First-principles data

With PBEsol, we obtain for Cu3VZr2 [P4/mmm] an enthalpy of formation of 0.03 eV/atom.
Calculations on AgTiB [P-3m1] with TPSS (remark: doubtful: it includes the strain energy of another functional's geometry) yield an enthalpy of formation of -0.51 eV/atom.
With PBEsol, we obtain for RuCs2F6 [P-3m1] an enthalpy of formation of -2.35 eV/atom.
Calculations on Sn3Pd2Co6Sb [Pmm2] with MACE-MPA-0 (machine-learned potential) yield an enthalpy of formation of 0.00 eV/atom.
Calculations on Ta2Al [I4/mmm] with r2SCAN yield an enthalpy of formation of -0.15 eV/atom. In experiments on Ta2Al (P42/mnm), the formation enthalpy is -34.2 kJ/mol (298 K, Knudsen effusion mass spectrometry).
With r2SCAN+rVV10, we obtain for AgNiTi4 [P4/mmm] an enthalpy of formation of -0.18 eV/atom.
Calculations on Co2YAs2 [I4/mmm] with PET-OMat-S (machine-learned potential) yield an enthalpy of formation of -0.70 eV/atom.
Calculations on HfZrNi2Ge2 [Pmn21] with r2SCAN yield an enthalpy of formation of -0.81 eV/atom.
With BLYP, we obtain for K2IrCl2Br4 [I4/mmm] (remark: doubtful: it includes the strain energy of another functional's geometry) an enthalpy of formation of -1.19 eV/atom.
With HSE06, we obtain for Zr4C3P [R-3m] an enthalpy of formation of -1.15 eV/atom.
Calculations on MgVGaO4 [Imma] with BEEF-vdW (remark: doubtful: it includes the strain energy of another functional's geometry) yield an enthalpy of formation of -2.32 eV/atom.
Calculations on Pd2PtCoSi5 [P3m1] with HSE06 (remark: doubtful: it includes the strain energy of another functional's geometry) yield an enthalpy of formation of -0.30 eV/atom.
Calculations on Pd4Sr2As3 [I-4m2] with PBEsol yield an enthalpy of formation of -0.81 eV/atom.
Calculations on GaInZnSe3Te [P1] (P1 order with 67% unlike pairs) with HSE06 yield an enthalpy of formation of -0.68 eV/atom.
Calculations on Mg4Sb2S [I4/mmm] with PBEsol yield an enthalpy of formation of -0.53 eV/atom.
With r2SCAN, we obtain for Al4InPSb4 [I-4] an enthalpy of formation of -0.32 eV/atom.